DFT results

A surface Ga atom (bonded to 3 As, and to Cl of the adsorbate; 0.7 Å below the adsorbate-free surface's top heavy atom) beside intact adsorbed Cl2 on clean In0.5Ga0.5As(110) surface (adsorbed at an areal density of 0.69/nm²) was studied in r2SCAN+rVV10 (remark: the alloy is an ordered stand-in; at best metastable, as a reacted form is lower), where its d_min(Ga–As) equals 2.42 Å, its longest Ga-As bond distance equals 2.60 Å and its Ga(surface)-Cl(adsorbate) bond distance equals 2.36 Å.